DFT results

r2SCANh run on monoclinic PrNdW2N6 (space group Pc, #7) finished: mass per unit volume = 9.65 g/cm^3, decomposition energy ΔEd (compound minus competing phases) = 4 meV atom⁻¹